formula & symmetry & method & remark & mixing energy relative to Nb$_2$C and Ti$_2$C in the P$\bar{3}$m1 structure [meV per atom] \\
\hline
NbTiC & #8 & SevenNet-0 (machine-learned potential) & doubtful: the cell and its end members may not have kept one structure & -18.98 \\
Nb$_5$TiC$_3$ & #157 & r2SCAN+SOC & doubtful: the cell and its end members may not have kept one structure & -3.785 \\